First-principles data

hexagonal Re (rhenium) (P6_3/mmc, #194), interstitial H, most stable position, H coordination: 6 Re, H source: H2(g) by DFT (r2SCAN) => dissolution energy neglecting zero-point vibrations 0.12 eV, E_sol (with ZPE) 0.15 eV